| crystal | symmetry | method | result |
|---|---|---|---|
| NaCa4B3N6 | Im-3m | DD-RSH-CAM | offset of the lowest direct gap above the band gap calculated with DD-RSH-CAM 0.76 eV |
| InGaP (50% In)/InAlP (68.75% In), coherently strained to (001)-oriented GaAs | - | HSE06+SOC | CBO (In0.6875Al0.3125P − In0.5Ga0.5P) 0.122 eV; VBO (In0.5Ga0.5P − In0.6875Al0.3125P) 0.0743 eV; calculated bandgap of In0.5Ga0.5P 1.94 eV; calculated bandgap of In0.6875Al0.3125P 2.14 eV |